DFT results

LiZrRuSb (space group F-43m)
functional: PBEsol
B0: 147 GPa

Ba2SrO3 (space group Immm)
functional: PBEsol
B0: 81 GPa

ordered Ta4CoSi0.5Ge0.5 (space group #89)
functional: PBEsol
B0: 231 GPa

Cs2KYNb2O8 (space group #156)
functional: SevenNet-l3i5 (machine-learned potential)
B0: 37 GPa

ordered Rb2Se0.5Te0.5 (space group #123)
functional: PET-MAD-S 1.6 (machine-learned potential)
B0: 14 GPa

Pd3HfSe5 (space group #146)
functional: MACE-MPA-0 (machine-learned potential)
B0: 71 GPa

Mg2In3 (space group #166)
functional: HISS
B0: 45 GPa

MoPb2 (space group #140)
functional: PBEsol
B0: 107 GPa